- Nb₂ZrTi₂N₅ [Cm]: DFT (PBE) average nearest-neighbor distance at the 6-coordinate Nb site 2.216 Å
- Hf2TiNbO8 [P2]: DFT (PBEsol) average nearest-neighbor distance at the 6-coordinate Nb site 2.003 Å
- NbPtS4 [P2/m]: PBE+D3(BJ) average nearest-neighbor distance at the 6-coordinate Nb site 2.472 Å
- NbPtTe₄ [P2/m]: PBE+D3(BJ) average nearest-neighbor distance at the 6-coordinate Nb site 2.786 Å
- HfNbO₄ [P2₁/c]: DFT (PBEsol) average nearest-neighbor distance at the 6-coordinate Nb site 2.037 Å
- Nb₃Te₅Se [Cm]: DFT (PBE) average nearest-neighbor distance at the 6-coordinate Nb site 2.778 Å
- NbPtSe4 [P2/m]: PBE+D3(BJ) average nearest-neighbor distance at the 6-coordinate Nb site 2.599 Å
- Ta₂NbC₃ [C2/m]: DFT (PBEsol) average nearest-neighbor distance at the 6-coordinate Nb site 2.234 Å
- GaNbTe₄ [P2/m]: PBE+D3(BJ) average nearest-neighbor distance at the 6-coordinate Nb site 2.789 Å
- WNbS3Se [Cm]: PBE+D3(BJ) average nearest-neighbor distance at the 6-coordinate Nb site 2.483 Å
- Nb₄SSe₇ [Pm]: PBE+D3(BJ) average nearest-neighbor distance at the 6-coordinate Nb site 2.579 Å
- Nb₂TiN₃ [P2/m]: DFT (PBE) average nearest-neighbor distance at the 6-coordinate Nb site 2.199 Å
- Hf2Ta3NbC6 [Cm]: DFT (PBE) average nearest-neighbor distance at the 6-coordinate Nb site 2.275 Å
- Nb₂S₅ [C2/m]: DFT (PBEsol) average nearest-neighbor distance at the 6-coordinate Nb site 2.450 Å